- interstitial H in a non-crystalline In-Si-Zn mixed oxide (In:Si:Zn = 3:1:2 by moles of metal), averaged over all O with 2 In and 1 Zn nearest neighbours: r²SCAN (remark: a learned potential made the glass; not checked against measurements) energy relative to the average O site, charge +1 -0.45 eV
- interstitial H in amorphous In-Al-Zn oxide (In:Al:Zn = 3:1:2), mean over O sites bonded to 1 In + 1 Al + 1 Zn: r²SCAN (remark: a learned potential made the glass; not checked against measurements) energy relative to the average O site, charge +1 -0.04 eV
- a-In-Sn-O (In:Sn = 5:1) containing an H_i defect, avg. over O positions bonded to 4 In: r²SCAN (remark: a learned potential made the glass; not checked against measurements) energy relative to the average O site, charge +1 0.03 eV
- interstitial H in a non-crystalline In-Sn-Zn mixed oxide (In:Sn:Zn = 3:1:2 by moles of metal), averaged over all O with 2 In and 1 Zn nearest neighbours: r²SCAN (remark: a learned potential made the glass; not checked against measurements) energy relative to the average O site, charge +1 -0.44 eV
- interstitial H in amorphous In-W oxide (In:W = 14:1), mean over O sites bonded to 1 In: r²SCAN (remark: a learned potential made the glass; not checked against measurements) energy relative to the average O site, charge +1 -0.02 eV